DFT results

At the r2SCAN meta-GGA level, a (041) slab of iridium germanide Ir₅Ge₃ (Pbam) shows a surface energy of 1.44 J/m2.
According to r2SCAN meta-GGA, CaBAsO₅ (P3₁) has a net moment of 0.00 μB/atom.